DFT results

PBEsol gives cubic Au4Al5Ga3 [P-43m, no. 215] a mean atomic volume of 18 Å3/atom. Experiment gives undoped GaS (P63/mmc) a band gap of 2.5 eV. PBEsol+D3(BJ) gives a neutral Ga vacancy in β-GaS [P63/mmc] (32-atom cell) a calculated largest energy gap near the Fermi level of 0.807 eV and a calculated occupied-unoccupied gap of 0.000 eV. PBE+D3(BJ) gives trigonal GaAlAsSb(11-20) surface [P3m1, no. 156] (8.4 Å thick) an ionization potential of 4.9 eV. r2SCAN predicts that a neutral P vacancy (site 1 of 2) in rhombohedral Al5P2As3 [R3m, no. 160] (40-atom supercell, referenced to the pure elements) has a formation energy of 4.5 eV. PBEsol gives hexagonal InAlO3(10-10) surface [P63/mmc, no. 194] (5.6 Å thick) a surface energy σ of 0.9 J/m^2. When bulk ZnSe (F-43m) is measured, the band gap is 2.58 eV (298 K). PBE+D3(BJ) gives a sheet of tetragonal zinc(II) selenide (ZnSe) [P4/nmm, no. 129] (4L) a calculated minimum direct energy gap of 1.695 eV. optB88-vdW gives a sheet of MoReS4 [Cm] (2 layers) an electronic density of states near the Fermi level (within about 0.2 eV) of 0.521 states/eV per atom. HSE06@PBE gives Al2AsP [P3m1] a calculated VBM–CBM gap of 2.4 eV. PBEsol predicts that the (010) surface of Ag2CuSn [P21/m] (4.5 Å film) has a surface energy σ of 0.9 J/m^2. PBE+D3(BJ) gives a sheet of hexagonal tantalum diselenide (TaSe2) [P63/mmc, no. 194] (number of layers: 1) an electronic density of states near the Fermi level (within about 0.2 eV) of 0.804 states/eV per atom. PBEsol predicts that rhombohedral TiTaC2(11-20) surface [R-3m, no. 166] (7.7 Å thick) has a work function of 4.0 eV. PBE+SOC predicts that gold (Au) has an electronic density of states near the Fermi level (within about 0.2 eV) of 0.295 states/eV per atom and a mean Fermi velocity ⟨v_F⟩ of 13.01 10⁵ m/s.